When SnGe3O8 (Immm) is calculated with r2SCAN meta-GGA, the electron-phonon contribution to the band gap temperature coefficient at room temperature (fixed lattice) is -0.33 meV/K, the explicit (electron-phonon) part of the zero-point shift of Eg is -356 meV and the explicit electron-phonon contribution to the Eg shift at room temperature (zero-point plus thermal) is -400 meV.